{"formula": "In2GaAl2P5", "sg": "#8", "xc": "PET-OMat-S (machine-learned potential)", "ΔHf [eV/atom]": -0.42}
{"formula": "InGaSe2", "sg": "Cm", "xc": "PBE+D3(BJ)", "ΔHf [eV/atom]": -0.51}
{"formula": "c-silicon(110) surface", "case": "15.5 Å thick hydrogen-passivated film", "xc": "r2SCAN", "remark": "doubtful: it includes the strain energy of another functional's geometry", "surface energy γ relative to the bulk crystal and gas-phase H2 [J/m^2]": 0.149}
{"formula": "Ba2CoCuO6", "sg": "#164", "xc": "SevenNet-0 (machine-learned potential)", "V/N [A^3/atom]": 14.0}
{"formula": "Rb3CsCl3I", "sg": "#221", "case": "Se_I center, 1-in-4 replacement", "xc": "RPBE", "total spin magnetic moment of the cell [Bohr magnetons]": 1, "maximum atom-resolved spin moment [Bohr magnetons]": 0.821}
{"formula": "ZrSSe", "sg": "#12", "case": "S_Se (q = 0) center, 36-atom cell, μi = μi(pure element)", "xc": "rev-vdW-DF2", "defect formation energy [eV]": -0.50}
{"formula": "Sc3Al2N5", "sg": "#71", "xc": "PBE", "GH [GPa]": 148.8, "isotropic Young's modulus in the Voigt–Reuss–Hill (VRH) scheme [GPa]": 362.0, "VRH Poisson's ratio": 0.217, "longitudinal wave speed cL in a polycrystal [km/s]": 9.942, "transverse acoustic velocity vT in polycrystalline form [km/s]": 5.979, "Debye temperature from elastic wave velocities [K]": 903.9}
{"formula": "GeSi3", "sg": "#115", "case": "As_Ge center, 1-in-8 replacement", "xc": "MACE-MPA-0 (machine-learned potential)", "energy of substitution [eV]": 0.14}
{"formula": "SrCuNiAs2", "sg": "#22", "xc": "revTPSS", "density of states within about 0.4 eV of the Fermi energy [states/eV per atom]": 0.462}
{"formula": "rhombohedral antimony triselenide", "sg": "#166", "case": "ultrathin sheet, N = 2 layers", "experiment": "Sb2Se3 (Pnma): electron affinity = 4.15 eV", "xc": "PBE+D4", "E_vac − E_CBM [eV]": 4.89}
{"formula": "In2PBr", "sg": "#31", "case": "ultrathin sheet, 1L", "xc": "LDA", "cleaving energy [J/m^2]": 0.15}
{"formula": "W2ReO9", "sg": "#65", "xc": "PBEsol", "density of states within about 0.4 eV of the Fermi energy [states/eV per atom]": 0.132}
{"formula": "cadmium metagermanate(11-20) surface", "sg": "#167", "case": "t_film = 5.3 Å", "xc": "HSE06@PBE", "computed lowest direct bandgap [eV]": 2.727}
{"formula": "WGeSi", "sg": "I4mm", "case": "(110) surface, 7.0 Å film", "xc": "MACE-MPA-0 (machine-learned potential)", "specific surface energy [J/m^2]": 1.52}
{"formula": "IrCu5(100) surface", "sg": "#12", "case": "t_film = 18.8 Å", "xc": "PBE", "remark": "doubtful: it includes the strain energy of another functional's geometry", "specific surface energy [J/m^2]": 1.39}
{"formula": "NbWGe2Si2", "sg": "#12", "xc": "PET-MAD-S 1.6 (machine-learned potential)", "wavenumber of the lowest-lying optical phonon at the Brillouin zone centre (negative if imaginary) [1/cm]": 154.2}